DFT results

Gd2ZnIn [Fm-3m] was studied in DFT (PBE), where its compression modulus equals 54 GPa. monoclinic Cu2NiMnO4 [P2/m, no. 10] was studied in r2SCAN+U, where its compression modulus equals 158 GPa. ZrCuB [Cmcm] was studied in DFT (r2SCAN), where its compression modulus equals 173 GPa. tetragonal BaNdMo2O6 [P4/mmm, no. 123] (no spin) was studied in DFT (PBE), where its compression modulus equals 185 GPa. Within DFT (r2SCAN), orthorhombic MgNi2In3Sn2 [Amm2, no. 38] (no spin) is found to have a compression modulus of 74 GPa. Within r2SCAN+rVV10, monoclinic K3Mg2PbBi3 [P2/c, no. 13] is found to have a compression modulus of 22 GPa. orthorhombic LiAlCr2N4 [Pnnm, no. 58] was studied in DFT (r2SCAN), where its compression modulus equals 274 GPa. orthorhombic K2CuNbSe4 [Fddd, no. 70] was studied in r2SCAN+rVV10, where its compression modulus equals 23 GPa. Within DFT (PBE), monoclinic Y2Ni17 [C2/m, no. 12] is found to have a compression modulus of 159 GPa. Within DFT (r2SCAN), tetragonal Th2SbTe [P4/mmm, no. 123] is found to have a compression modulus of 86 GPa. Within DFT (r2SCAN), cubic LiV3Os4 [Im-3m, no. 229] is found to have a compression modulus of 284 GPa. Within DFT (r2SCAN), tetragonal Zr2Ir2PbBi [P-4m2, no. 115] is found to have a compression modulus of 143 GPa. Within DFT (r2SCAN), UBN [Cmcm] is found to have a compression modulus of 191 GPa. rhombohedral Li2TiTeO6 [R3, no. 146] was studied in DFT (r2SCAN), where its compression modulus equals 147 GPa. VRuP [Pnma] was studied in DFT (r2SCAN), where its compression modulus equals 215 GPa. cubic HfNi4Cu [F-43m, no. 216] was studied in DFT (r2SCAN), where its compression modulus equals 202 GPa.